Simulation summary

PbCdCa in P-62m was studied in LDA, where its DOS within ~0.4 eV of E<sub>F</sub> equals 0.236 states/eV per atom. Within GGA-PBEsol, ThSi<sub>2</sub> in I4<sub>1</sub>/amd is found to have a DOS within ~0.4 eV of E<sub>F</sub> of 0.689 states/eV per atom. Within r²SCAN, Ga replacing Pt in NiPtFe in P3m1 (doped with 25% gallium) is found to have a DOS within ~0.4 eV of E<sub>F</sub> of 0.734 states/eV per atom, a spin polarization near the Fermi level of -63.92 %, a total spin moment m<sub>s</sub> of the cell of 15.59 μ_B and a largest atomic spin magnetic moment of 3.068 μ_B. Within r²SCAN, a neutral O vacancy in AgO in P4<sub>2</sub>/mmc (32 atoms per supercell) is found to have a DOS within ~0.4 eV of E<sub>F</sub> of 0.398 states/eV per atom.